Calculated properties

compound  case  functional  remark  initial-state Zn 1s core-level binding energy shift relative to the Zn average in the defect-free film [eV]  Zn 1s binding energy shift in the initial-state approximation, relative to the same atom without the defect [eV]
amorphous In-Ga-Zn oxide (In:Ga:Zn = 1:3:6)  Zn atom (bonded to 5 O; 3.32 Å from the defect) at an O vacancy holding one H (charge -1; as H on metal; the missing O was bonded to 1 In, 1 Ga and 2 Zn; nearest metals Zn at 1.9 Å, Zn at 2.0 Å, Ga at 2.0 Å, In at 2.2 Å and Zn at 2.8 Å)  DFT-r2SCAN  not checked against measurements; a learned potential made the glass; it may ionize in a larger cell; metals trap two of the electrons, and in HSE06 such forms are almost never as stable as charge +1; without the cell's charged background, about 0.2 eV higher per unit of positive charge; with the core hole its sign may differ  0.11  -0.07
amorphous ternary oxide containing indium and zinc in a mole ratio of 1 to 3  Zn atom (bonded to 4 O; 4.00 Å from the defect) at an O vacancy (charge 0; the missing O was bonded to 2 In and 1 Zn; nearest metals In at 2.0 Å, In at 2.1 Å, Zn at 2.6 Å, Zn at 2.8 Å and Zn at 3.4 Å)  DFT-r2SCAN  not checked against measurements; a learned potential made the glass; it may ionize in a larger cell; with the core hole its sign may differ  -0.03  0.04
amorphous ternary oxide containing indium and zinc in a mole ratio of 1 to 1  Zn atom (bonded to 4 O; 3.90 Å from the defect) at an O vacancy holding two H (charge 0; as two H on metals; the missing O was bonded to 3 In; nearest metals In at 1.9 Å, In at 2.3 Å, In at 2.4 Å, Zn at 3.2 Å and Zn at 3.3 Å)  DFT-r2SCAN  not checked against measurements; a learned potential made the glass; includes a lasting rearrangement of the glass; with the core hole its sign may differ  0.09  -0.35